Computed values

Crystal & Functional & Remark & Result \\
\hline
Ta$_{2}$Co/AlN(0001) metal-semiconductor junction & r²SCAN & - & interface energy 2.86 J/m² \\
LaScO$_{3}$(100) with a Pd(111) overlayer & r2SCAN+rVV10 & this method failed a lab check: a work of adhesion's change between two substrates & work of separation 1.45 J/m²; work of adhesion (at most twice the metal's surface energy) 1.45 J/m²; contact angle 103 degrees \\
Au(001) on HfO2(100) (polar orthorhombic hafnia structure) & r2SCAN+rVV10 & - & spacing 2.12 Å \\
W$_{3}$Ti on a-Al$_{2}$O$_{3}$ & r²SCAN & a learned potential made the glass; this method failed a lab check: effective work function on HfO₂ & effective work function 3.979 eV \\